Computed values

formula	symmetry	case	functional	volume [Å³/atom]
Cu4Zn2SiGeSe6Te2	#6	-	r2SCAN meta-GGA	22.8
TaMo15	Pm-3m	-	SevenNet-0 (machine-learned potential)	16.0
BaZnSb2	#129	-	MACE-MPA-0 (machine-learned potential)	31.2
CrB-type ScSi	-	at a pressure of 8 GPa	vdW-DF	17.5
Ba2YFe3O8	#123	-	PET-OMat-S (machine-learned potential)	13.5
Tl2ZnF4	#139	(001)-plane biaxial strain: +2%	HSE06 hybrid DFT	17.8
Ag5Mg3	#12	-	r2SCAN meta-GGA	17.8
Ti4MoIr3	I4/mmm	-	PET-OMat-S (machine-learned potential)	15.1
CdClI	#12	-	vdW-DF2	33.8
TaNb3Pt8	#71	-	r2SCAN meta-GGA	16.2
SrNiMnGe2	I-4m2	-1% biaxial strain in the (110) plane	GGA-PBEsol	17.7
Cd5Se4Te	R3m	-0.5% biaxial strain in the (11-20) plane	HSE06 hybrid DFT	30.0
ZnGaAsS	#160	(0001)-plane biaxial strain: +0.8%	r2SCAN meta-GGA	21.5
Co2PtPd8	#12	-	GGA-PBEsol	14.0
VNi5Cu2	#139	(001)-plane biaxial strain: -1.2%	r2SCAN meta-GGA	10.8
K2CaPbBr6	#225	-	HSE06 hybrid DFT	39.5